Formula  Symmetry  System  measured  Functional  Lattice thermal conductivity along the c axis at 300 K (BTE, HSE06) [W m⁻¹ K⁻¹]
monoclinic SrPbO₂  P2₁/m  temperature: 300  -  HSE06+D3  1.65
monoclinic hafnia  P2₁/c  temperature: 300  thermal conductivity = 1.67 W/(m K) (monoclinic, 311 K)  HSE06  10.52
PtGeS  Pca21  temperature: 300  -  HSE06  31.20